TiN(100) (clean surface), reaction [C6H6N]* + Mo(PhEt)2 → [C6H6N]Mo(PhEt)* + PhEt (Mo(PhEt)2 = bis(ethylbenzene)molybdenum) at a full inhibitor layer of aniline (bound by aniline → C6H6N* + ½ H2; 4.5 per nm²), less one molecule per cell,, 1.78 nm² slab cell, gas phase at 10 Pa by transition-state theory on rev-vdW-DF2//r2SCAN+rVV10 (remark: not checked against measurements; a higher saddle may lie on the way; a structure isn't fully relaxed; no saddle was found; the products lie above the transition state; with estimated vibrations) → log10 of the reactive sticking probability at 250 °C -12.8